Computed values

[PET-OMat-S (machine-learned potential)] Na2ZnSiTe4 [I-4]: lowest zone-center optical phonon frequency (negative if imaginary) = 45.26 1/cm
[DFT (PBEsol)] MnZn2 [P4/mmm] (remark: not the ground state): lowest zone-center optical phonon frequency (negative if imaginary) = 42.05 1/cm
[DFT (r2SCAN)] BaRh3Ni2 [P6/mmm]: lowest zone-center optical phonon frequency (negative if imaginary) = 87.88 1/cm
[PET-OMat-S (machine-learned potential)] V6CrMn [Cmmm]: lowest zone-center optical phonon frequency (negative if imaginary) = 159.9 1/cm
[HSE06+D3(BJ)] Ti3Se2Te4 [P-3m1]: lowest zone-center optical phonon frequency (negative if imaginary) = 33.79 1/cm
[MACE-MPA-0 (machine-learned potential)] Hf2VRu [P4/mmm] (remark: not the ground state): lowest zone-center optical phonon frequency (negative if imaginary) = 73.78 1/cm
[PET-OMat-S (machine-learned potential)] La4Zn4Mg3In [Pm]: lowest zone-center optical phonon frequency (negative if imaginary) = 44.03 1/cm
[MACE-MPA-0 (machine-learned potential)] HfTa2Si2 [P4/mbm]: lowest zone-center optical phonon frequency (negative if imaginary) = 86.19 1/cm
[MACE-MPA-0 (machine-learned potential)] Hf3Co2Pd2Si5 [Pmm2]: lowest zone-center optical phonon frequency (negative if imaginary) = 67.79 1/cm
[PET-OMat-S (machine-learned potential)] PtFeP2 [P2_1/m]: lowest zone-center optical phonon frequency (negative if imaginary) = 10.27 1/cm
[DFT (PBEsol)] V2InN [P63/mmc]: lowest zone-center optical phonon frequency (negative if imaginary) = 68.52 1/cm
[PET-MAD-S 1.6 (machine-learned potential)] Ba2SbVN4 [P4mm]: lowest zone-center optical phonon frequency (negative if imaginary) = 82.34 1/cm
[MACE-MPA-0 (machine-learned potential)] V2Mo5 [C2/m]: lowest zone-center optical phonon frequency (negative if imaginary) = 134.6 1/cm
[MACE-MPA-0 (machine-learned potential)] Hf3ZrO2Te2 [P3m1]: lowest zone-center optical phonon frequency (negative if imaginary) = 47.42 1/cm
[DFT (PBEsol)] WMn2Zn [P4/mmm]: lowest zone-center optical phonon frequency (negative if imaginary) = 133.6 1/cm
[MACE-MPA-0 (machine-learned potential)] InLuGe2O7 [C2/m]: lowest zone-center optical phonon frequency (negative if imaginary) = 34.43 1/cm
[PET-OMat-S (machine-learned potential)] Al5PtNi2 [I4/mmm]: lowest zone-center optical phonon frequency (negative if imaginary) = 65.69 1/cm
[DFT (PBEsol)] IrInF6 [R-3m]: lowest zone-center optical phonon frequency (negative if imaginary) = -26.06 1/cm
[DFT (PBEsol)] CrPt5 [P4/mmm]: lowest zone-center optical phonon frequency (negative if imaginary) = 52.80 1/cm
[MACE-MPA-0 (machine-learned potential)] TiW2Ga3 [Cmmm]: lowest zone-center optical phonon frequency (negative if imaginary) = 50.99 1/cm
[DFT (PBEsol)] InGaAlSb3 [Cm], -3% uniaxial strain along [001]: lowest zone-center optical phonon frequency (negative if imaginary) = 44.47 1/cm
[MACE-MPA-0 (machine-learned potential)] LiMgPtPb [F-43m]: lowest zone-center optical phonon frequency (negative if imaginary) = 94.50 1/cm
[PET-OMat-S (machine-learned potential)] Co3Cu3Bi2 [Amm2]: lowest zone-center optical phonon frequency (negative if imaginary) = 52.64 1/cm
[MACE-MPA-0 (machine-learned potential)] CaZnCdSeO6 [R3]: lowest zone-center optical phonon frequency (negative if imaginary) = 73.71 1/cm